Computed values

| Compound | Symmetry | Method | Result |
|---|---|---|---|
| C6H10Cl4CuN8 | P21/c | r²SCAN+rVV10 shifted to the HSE06 gap | threshold energy for direct absorption of 1 per micrometer 3.62 eV; calculated onset energy in excess of the band gap E_g 0.45 eV; threshold energy for direct absorption of 10 per micrometer 3.62 eV; 589 nm absorption coefficient due to k-conserving transitions 0.00 per μm; ideal solar cell efficiency η (thickness L = 0.5 μm, direct absorption) 0.7 % |
| NpO4Tl | C2/c | r²SCAN | effective mass of holes in the b direction 1.9 m_e; hole effective mass at 11° from the normal to the bc plane 2.5 m_e; effective hole mass along a direction tilted 11° from the c axis 10 m_e |
| La3P | Pnma | r²SCAN+rVV10 | reflectivity at 450 nm 47 %; reflectivity at 550 nm 60 %; reflectivity at 633 nm 64 %; reflectivity at 650 nm 63 % |
| F7Li4Zn | Cm | r²SCAN | calculated full band gap of the gapped spin channel 7.28 eV |
| BPd2RhY | P4/mmm | r²SCAN | zz component of the Y electric-field-gradient tensor in its principal axis system 4.56 ×10²¹ V/m²; EFG asymmetry (Y) 0.00; zz component of the Rh electric-field-gradient tensor in its principal axis system 0.25 ×10²¹ V/m²; EFG asymmetry (Rh) 0.00; zz component of the Pd electric-field-gradient tensor in its principal axis system -9.25 ×10²¹ V/m²; EFG asymmetry (Pd) 0.34 |
| Ga3In8Sn4 | P-4m2 | r²SCAN | resistivity × MFP, worst axis 16.2 ×10⁻¹⁶ Ω m² |
| AuMgPd2 | P4/mmm | r²SCAN | Pd NQCC (absolute value) 91.7 MHz; highest pure quadrupole resonance frequency of palladium 26.9 MHz |
| Cl6HgZn2 | C2/c | r²SCAN+rVV10 | calculated bandgap 2.91 eV |
| Ag5Cl8Li | I-4 | r²SCAN | average QTAIM atomic volume of Li 3.9 Å3; average QTAIM atomic volume of Ag 18.2 Å3; average QTAIM atomic volume of Cl 26.8 Å3 |
| AlS8Ti4 | F-43m | r²SCAN | elastic tensor component C11 112 GPa; elastic tensor component C12 49.9 GPa; elastic tensor component C44 43.9 GPa |
| K4Nd3Se8Tb | R-3m | r²SCAN+rVV10 | hole effective mass in the ab plane 0.53 m_e; m*_h,∥c 2.7 m_e |
| Cr2K2S6Sn | C2/m | r²SCAN | electron DOS effective mass 3.5 m_e; 300 K effective density of conduction-band states N_C 1.6e+20 cm^-3; energy difference from the first conduction band to the next with the same spin 0.00 eV; effective mass of holes 2.8 m_e; hole DOS effective mass 5.9 m_e; 300 K effective density of valence-band states N_V 3.6e+20 cm^-3 |
| Hf4MnCuP2 | Pm | r²SCAN | saturation magnetic polarisation J_s 0.21 T; spin polarisation at the Fermi level 16 % |
| CoGe2Zr6 | P-62m | r²SCAN | formation enthalpy -0.56 eV atom⁻¹ |
| C2O6PuTl | C2/c | r²SCAN+U | mean atomic volume 14.5 Å3/atom |
| Ga2LaPt2 | I4/mmm | r²SCAN | La 5d PDOS at E_F (states/eV/La atom) 0.79; La 4f PDOS at E_F (states/eV/La atom) 0.13; Pt 5d PDOS at E_F (states/eV/Pt atom) 0.30; Ga 4s PDOS at E_F (states/eV/Ga atom) 0.064; Ga 4p PDOS at E_F (states/eV/Ga atom) 0.55 |